DFT results

* Pd: SCAN density of states within about 0.2 eV of the Fermi level 2.013 states/eV per atom, mean Fermi velocity 3.013 10⁵ m/s